Calculated properties

[LDA (VWN)] rock-salt RbH (Fm-3m), (110) surface, 12.6 Å film (remark: doubtful: it includes the strain energy of another functional's geometry): surface energy per unit area = 0.33 J/m²
[GFN1-xTB (tight binding)] SnGe5C6 (Cm): volume = 12.5 Å³ per atom
[HSE06@PBE] SiGe3N4O2 (#1), C(N) center (site 2 of 4), 1/12 substitution (remark: doubtful): calculated max. energy gap near E_F = 2.708 eV
[DFT (PBE)] Mo2SeTe3 (#156): calculated max. energy gap near E_F = 0.585 eV, calculated E_LUMO − E_HOMO = 0.585 eV